r²SCAN ΔSCF run on non-crystalline In-Ga oxide of metal composition In:Ga = 1:1, O atom (neighbours Ga at 1.86 Å (which has 5 O), In at 2.10 Å (5 O), In at 2.17 Å (6 O), Ga at 2.31 Å (5 O)), defect-free, quenched sample 2 (remark: not checked against measurements; a learned potential made the glass) finished: XPS chemical shift ΔE_b of the O 1s level relative to its mean in the defect-free film = 0.05 eV
r²SCAN ΔSCF run on β-Ga2O3 [C2/m], vanadium (V, which isn't a vacancy) on Ga's site, charge +2, on the Ga site with 4 O at 1.84 to 1.87 Å, atom: O with 1 V at 1.73 Å and 1 Ga at 2.11 Å, 1.7 Å from the defect (remark: such values missed their lab check) finished: O 1s BE shift referenced to the same crystallographic site in the pristine host = 1.04 eV, O 1s BE shift referenced to the mean over O sites in the pristine host = 1.15 eV, initial-state O 1s binding-energy shift with respect to the corresponding site in the pristine crystal = 1.50 eV, final-state relaxation contribution to the O 1s BE shift from the perfect-lattice value at the same site = -0.46 eV
PBEsol ΔSCF on r²SCAN+rVV10 geometries run on am-InGaZnO4 with a surface OH concentration of 6.9 per nm², O atom (in C5H8InO3; bonded to C and In; one of 2 alike) of the adsorbed product of the step O-In(acac)2* + H2O → O-In(OH)(acac)* + Hacac (earlier: In(acac)3 binds at O-H and loses acac as Hacac), coverage 0.86 per nm² (remark: not checked against measurements; one small patch, and a learned potential made the glass; the surface is metastable, as it has a lower form; the product may have lower forms) finished: core-level O 1s binding-energy shift (relative to O bonded to C and In in gaseous In(acac)3) = -0.21 eV
r²SCAN ΔSCF run on MIM capacitor with TiN(001) electrodes, amorphous HfO2 and amorphous SiO2 dielectrics and 1.7 added O per nm², added O atom (bonded to 6 Ti at 2.14 to 2.23 Å; 4.2 Å into the electrode from the electrode's outer plane against the amorphous HfO2) at O on N's site (4.2 Å into the electrode from the electrode's outer plane against the amorphous HfO2) in a stack (remark: atoms' shifts narrowly missed their lab check; one small model of the interface; the shift's zero is unsure by a few tenths of an eV; includes this model's interface dipole) finished: O 1s CLS vs. the mean BE 3–5.5 Å from the metal in defect-free a-HfO2 = 0.17 eV
r²SCAN ΔSCF on HSE06 geometries run on a-HfO2-coated a-InGaZnO4, O atom (bonded to 3 Ga at 1.88 to 2.00 Å; 2.9 Å from the defect's centre; 4.8 Å into the amorphous InGaZnO4 from the interface) at an O vacancy (charge 0; 6.5 Å into the amorphous InGaZnO4 from the interface) in a stack (remark: atoms' shifts narrowly missed their lab check; one small model of the interface) finished: defect-induced shift in the O 1s binding energy of the same atom = -0.38 eV
r²SCAN ΔSCF run on TiN(001)/a-HfO2/TiN(001) stack, O atom (bonded to 4 Hf at 2.04 to 2.83 Å; 2.6 Å from the defect's centre; 4.5 Å into the amorphous HfO2 from the electrode's outer plane) at an O vacancy (4.3 Å into the amorphous HfO2 from the electrode's outer plane) in a stack (remark: atoms' shifts narrowly missed their lab check; one small model of the interface; the stack has a lower, rebuilt form; the shift's zero is unsure by a few tenths of an eV) finished: O 1s CLS vs. the mean BE 3–5.5 Å from the metal in defect-free a-HfO2 = -0.16 eV
PBEsol ΔSCF on r²SCAN geometries run on orthorhombic Hf0.5Zr0.5O2 capacitor with W(001) electrodes, O atom (bonded to 1 W at 1.96 Å and 2 Zr at 2.07 to 2.14 Å; 1.9 Å into the orthorhombic Hf0.5Zr0.5O2 from the electrode's outer plane that the polarization points away from) in a stack (remark: atoms' shifts narrowly missed their lab check; one small model of the interface; the shift's zero is unsure by a few tenths of an eV) finished: ΔE_B(O 1s) relative to the average at 3–5.5 Å from the metal in orthorhombic Hf0.5Zr0.5O2 = -0.33 eV, initial-state part of the O 1s shift (relative to the mean line 3 to 5.5 Å from the metal in the orthorhombic Hf0.5Zr0.5O2) = 0.13 eV, final-state (screening) part of the O 1s shift (relative to the mean line 3 to 5.5 Å from the metal in the orthorhombic Hf0.5Zr0.5O2) = -0.46 eV
HSE06 ΔSCF run on Si(001)–SiO2 interface, O atom (bonded to 2 Si at 1.60 Å with an angle of 152°; 3.9 Å from the defect's centre; 2.6 Å into the amorphous SiO2 from the interface) at an O vacancy (charge 0; 3.9 Å into the amorphous SiO2 from the interface) in a stack (remark: atoms' shifts narrowly missed their lab check; one small model of the interface) finished: defect-induced shift in the O 1s binding energy of the same atom = -0.10 eV
HSE06 ΔSCF on r²SCAN geometries run on amorphous mixed oxide of indium, gallium and zinc in the atomic proportions 1:1:2, O atom (neighbours Ga at 1.85 Å (which has 4 O), In at 2.08 Å (5 O), In at 2.19 Å (4 O); 3.57 Å from the defect) at an O vacancy (charge 0; the missing O was bonded to 1 In, 1 Ga and 2 Zn; nearest metals Zn at 1.6 Å, In at 1.9 Å, Zn at 2.3 Å, Ga at 2.5 Å and Zn at 3.2 Å) (remark: not checked against measurements; a learned potential made the glass; it may ionize in a larger cell; includes a lasting rearrangement of the glass) finished: XPS chemical shift ΔE_b of the O 1s level relative to its mean in the defect-free film = -0.25 eV
HSE06 ΔSCF on r²SCAN geometries run on m-HfO2, complex of N at an interstitial site and a Sn atom occupying a Hf lattice site, charge -1, on the O site with 3 Hf at 2.04 to 2.14 Å, atom: O with 2 Hf at 2.01 to 2.06 Å and 1 Sn at 2.19 Å, 2.2 Å from the defect (remark: such values missed their lab check) finished: O 1s BE shift referenced to the same crystallographic site in the pristine host = -0.41 eV, O 1s BE shift referenced to the mean over O sites in the pristine host = -0.67 eV
PBEsol ΔSCF on r²SCAN+rVV10 geometries run on bare Pnma-NiSi(010) (shortest cell edge along b), O atom (in OH; bonded to H, and to Si of the surface; donating an H bond to O) of reacted H2O2 (split into 2 × OH (on Si)), coverage 0.89 per nm² (remark: not checked against measurements; the thin slab distorts; the surface is metastable, as it has a lower form; other products may be lower) finished: O 1s core-level shift (CLS) referenced to gas-phase H2O2 (O bonded to H and O) after addition of the adsorbate-free substrate's work function = -5.03 eV
HSE06 ΔSCF on r²SCAN geometries run on amorphous In-Ga-Zn oxide (In:Ga:Zn = 1:1:4), hydroxyl's O at interstitial H (charge +1) (remark: a learned potential made the glass; without the cell's charged background, about 0.2 eV higher per unit of positive charge; some sites include a lasting rearrangement of the glass) finished: O 1s core-level shift (CLS) averaged over 15 sites and referenced to the mean O binding energy in the defect-free film = 1.49 eV, XPS binding-energy shift of O 1s from the oxygen average in the defect-free film (lowest value among 15 sites) = 0.24 eV, O 1s binding energy minus its mean over O atoms in the defect-free film, highest of 15 sites = 2.13 eV, ΔBE(O 1s) vs. the defect-free film's O mean, avg. of the 3 sites bonded to 1 Ga + 2 Zn = 1.75 eV, ΔBE(O 1s) vs. the defect-free film's O mean, avg. of the 4 sites bonded to 1 In + 2 Zn = 1.67 eV, mean O 1s core-level binding-energy shift over the 3 sites bonded to 3 Zn (relative to the O mean in the defect-free film) = 1.26 eV
r²SCAN ΔSCF run on non-crystalline In-Ga oxide of metal composition In:Ga = 1:2, O atom (neighbours Ga at 1.81 Å (which has 4 O), Ga at 1.87 Å (6 O), Ga at 1.93 Å (5 O)), defect-free, quenched sample 2 (remark: not checked against measurements; a learned potential made the glass) finished: XPS chemical shift ΔE_b of the O 1s level relative to its mean in the defect-free film = 0.24 eV
LAK ΔSCF on r²SCAN geometries run on non-crystalline In-Ga oxide of metal composition In:Ga = 2:1, O atom (neighbours In at 2.12 Å (which has 6 O), In at 2.16 Å (5 O), In at 2.20 Å (7 O), In at 2.27 Å (6 O)), defect-free, quenched sample 2 (remark: not checked against measurements; a learned potential made the glass) finished: XPS chemical shift ΔE_b of the O 1s level relative to its mean in the defect-free film = -0.72 eV
HSE06 ΔSCF run on amorphous ZrO2 on amorphous Al2O3, O atom (bonded to 3 Al at 1.73 to 1.90 Å; 2.2 Å from the defect's centre; 2.0 Å into the amorphous Al2O3 from the interface) at interstitial H (charge -1; 2.0 Å into the amorphous Al2O3 from the interface) in a stack (remark: atoms' shifts narrowly missed their lab check; one small model of the interface; includes a wider rearrangement of the stack) finished: defect-induced shift in the O 1s binding energy of the same atom = -0.68 eV
HSE06 ΔSCF on r²SCAN+rVV10 geometries run on (100)-oriented Si0.5Ge0.5 in the 2×1 dimer reconstruction with one chemisorbed H at every dimer atom, O atom (bonded to O, and to Si of the surface; one of 2 alike) of intact adsorbed O3, coverage 0.82 per nm² (remark: not checked against measurements; one random arrangement of the alloy; at best metastable, as a reacted form is lower; a bond of the surface opens; less sure, as electrons probably drifted into a level that the hole pulls down) finished: O 1s CLS vs. O-bonded O in gas-phase O3 = -4.64 eV
r²SCAN ΔSCF run on MgO, complex of H at an interstitial site and an Al atom occupying a Mg lattice site, charge 0, atom: O with 1 Al at 1.79 Å and 4 Mg at 2.00 to 2.26 Å, 1.8 Å from the defect (remark: such values missed their lab check) finished: E_B(O 1s) − E_B(O 1s, perfect crystal) = -0.62 eV, initial-state component of the oxygen 1s XPS chemical shift, referenced to the defect-free host = -0.62 eV, core-hole screening component of the oxygen 1s XPS chemical shift vs. the defect-free crystal = 0.00 eV
HSE06 ΔSCF on r²SCAN+rVV10 geometries run on F-terminated amorphous Al2O3 (7.2 F nm⁻²), O atom (bonded to O and Al of the surface) of adsorbed atomic O, coverage 0.90 per nm² (remark: not checked against measurements; one small patch, and a learned potential made the glass; the surface is metastable, as it has a lower form; a bond of the surface opens; less sure, as electrons probably drifted into a level that the hole pulls down) finished: O 1s core-level shift with respect to O bound to 2 H atoms in gaseous H2O = -1.00 eV
PBEsol ΔSCF on r²SCAN geometries run on Ge, complex of O at an interstitial site and a substitutional Al impurity, at the measured lattice, charge -1, atom: O with 1 Al at 1.69 Å and 1 Ge at 1.76 Å, part of the defect (remark: such values missed their lab check; one k-point can split like atoms by about 0.3 eV) finished: O 1s core-level shift with respect to the oxygen interstitial in the 0 charge state = -0.55 eV
HSE06 ΔSCF run on m-HfO2(001) on a-SiO2, O atom (bonded to 1 Si at 1.59 Å and 1 Hf at 2.01 Å with an angle of 142°; 1.3 Å from the defect's centre; 0.4 Å into the amorphous SiO2 from the interface) at an O vacancy (charge +2; 0.2 Å into the monoclinic HfO2 from the interface) in a stack (remark: atoms' shifts narrowly missed their lab check; one small model of the interface; includes a wider rearrangement of the stack; atoms move off their sites; the defect has rebonded away from its first site; not converged with the cell's size) finished: defect-induced shift in the O 1s binding energy of the same atom = 0.24 eV
PBEsol ΔSCF on r²SCAN+rVV10 geometries run on bare RuAl(110), O atom (bonded to C, and to Ru of the surface; one of 3 alike) of intact adsorbed Mo(CO)6, coverage 1.00 per nm² (remark: not checked against measurements; at best metastable, as a reacted form is lower) finished: O 1s binding energy plus the adsorbate-free surface's work function, minus the 1s binding energy of O bonded to C in gaseous hexacarbonylmolybdenum = -3.78 eV
PBEsol ΔSCF on r²SCAN geometries run on wurtzite ZnO [P63mc], As on Zn's site, charge +3, atom: O with 1 As at 1.72 Å and 3 Zn at 2.21 to 2.24 Å, 1.7 Å from the defect (remark: such values missed their lab check) finished: E_B(O 1s) − E_B(O 1s, perfect crystal) = 2.80 eV
r²SCAN ΔSCF on HSE06+D3(BJ) geometries run on amorphous HfO2 film on a monolayer of MoS2, O atom (bonded to 4 Hf at 2.06 to 2.44 Å; 4.2 Å from the defect's centre; 4.0 Å into the amorphous HfO2 from the interface) at an O vacancy (charge +2; 6.1 Å into the amorphous HfO2 from the interface) in a stack (remark: atoms' shifts narrowly missed their lab check; one small model of the interface; includes a wider rearrangement of the stack) finished: O 1s core-electron binding energy shift (ΔCEBE), zeroed at the interior average of the amorphous HfO2 film without the defect = 0.63 eV
HSE06 ΔSCF run on a-HfO2-coated a-InGa3Zn2O8, O atom (bonded to 2 Ga at 1.80 to 1.91 Å and 1 Zn at 1.95 Å; 2.7 Å from the defect's centre; 5.6 Å into the amorphous InGa3Zn2O8 from the interface) at an O vacancy with added N (charge 0; spin moment 1 μB; 6.4 Å into the amorphous InGa3Zn2O8 from the interface) in a stack (remark: atoms' shifts narrowly missed their lab check; one small model of the interface; the mean of any spin-split line) finished: O 1s core-electron binding energy shift (ΔCEBE), zeroed at the interior average of the amorphous InGa3Zn2O8 film without the defect = -0.05 eV
r²SCAN ΔSCF run on amorphous mixed oxide of indium, gallium and zinc in the atomic proportions 1:3:2, O atom (neighbours Zn at 1.95 Å (which has 4 O), Zn at 2.04 Å (4 O), In at 2.10 Å (5 O), In at 2.14 Å (6 O)), defect-free, quenched sample 2 (remark: not checked against measurements; a learned potential made the glass) finished: XPS chemical shift ΔE_b of the O 1s level relative to its mean in the defect-free film = -0.41 eV
r²SCAN ΔSCF run on non-crystalline In-Zn oxide of metal composition In:Zn = 1:1, O atom (neighbours Zn at 2.01 Å (which has 4 O), In at 2.07 Å (4 O), In at 2.20 Å (6 O); 2.69 Å from the defect) at an O vacancy (charge +2; the missing O was bonded to 2 In and 2 Zn; nearest metals Zn at 2.1 Å, In at 2.3 Å, In at 2.5 Å, Zn at 3.0 Å and Zn at 3.1 Å) (remark: not checked against measurements; a learned potential made the glass; without the cell's charged background, about 0.2 eV higher per unit of positive charge) finished: XPS chemical shift ΔE_b of the O 1s level relative to its mean in the defect-free film = 0.23 eV
PBEsol ΔSCF on r²SCAN+rVV10 geometries run on clean (111) surface of platinum, O atom (in CO; bonded to C) of the adsorbed product of the step Ru(dmbd)(CO)3 → Ru(dmbd)(CO)2* + CO* (dmbd = 2,3-dimethylbutadiene), coverage 0.94 per nm² (remark: not checked against measurements; the program warned about the relaxation's electronic state; the product may have lower forms) finished: work-function-corrected O 1s binding-energy shift (φ of the adsorbate-free surface added) relative to C-bound O in the free Ru(dmbd)(CO)3 molecule = -2.84 eV
r²SCAN ΔSCF run on monoclinic ZrO2, complex of H at an interstitial site and a Si atom occupying a Zr lattice site, charge -1, atom: O with 3 Zr at 2.08 to 2.13 Å, 2.1 Å from the defect (remark: such values missed their lab check) finished: O 1s BE shift referenced to the same crystallographic site in the pristine host = -0.83 eV, O 1s BE shift referenced to the mean over O sites in the pristine host = -0.60 eV, initial-state O 1s binding-energy shift with respect to the corresponding site in the pristine crystal = -0.77 eV, final-state relaxation contribution to the O 1s BE shift from the perfect-lattice value at the same site = -0.06 eV
r²SCAN ΔSCF on r²SCAN+rVV10 geometries run on clean (110) surface of molybdenum, O atom (bonded to H and C, and to Mo of the surface) of intact adsorbed BuOH, coverage 0.89 per nm² (remark: not checked against measurements) finished: core-level O 1s binding-energy shift (relative to O bonded to H and C in gaseous BuOH, after adding the adsorbate-free surface's work function) = -0.50 eV, initial-state part of the O 1s shift (relative to O bonded to H and C in gaseous BuOH, after adding the adsorbate-free surface's work function) = 2.71 eV, final-state (screening) part of the O 1s shift (relative to O bonded to H and C in gaseous BuOH, after adding the adsorbate-free surface's work function) = -3.21 eV
r²SCAN ΔSCF run on rutile SnO2, complex of an O vacancy and a Sb atom occupying a Sn lattice site, charge +1, atom: O with 2 Sn at 2.04 to 2.07 Å and 1 Sb at 2.13 Å, 2.1 Å from the defect (remark: such values missed their lab check) finished: E_B(O 1s) − E_B(O 1s, perfect crystal) = 0.18 eV, initial-state component of the oxygen 1s XPS chemical shift, referenced to the defect-free host = 0.54 eV, core-hole screening component of the oxygen 1s XPS chemical shift vs. the defect-free crystal = -0.36 eV
HSE06 ΔSCF on r²SCAN geometries run on alpha-quartz SiO2, Pt at an interstitial site, charge 0, atom: O with 2 Si at 1.64 to 1.80 Å and 1 Pt at 2.01 Å, 2.0 Å from the defect (remark: such values missed their lab check) finished: E_B(O 1s) − E_B(O 1s, perfect crystal) = 0.02 eV
r²SCAN ΔSCF on HSE06 geometries run on Al2O3/In-terminated InAs(001), O atom (bonded to 1 Al at 1.76 Å and 2 In at 2.10 to 2.23 Å; 0.1 Å into the amorphous Al2O3 from the interface) in a stack (remark: atoms' shifts narrowly missed their lab check; one small model of the interface) finished: O 1s core-level shift with respect to the mean binding energy in the a-Al2O3 interior = -0.94 eV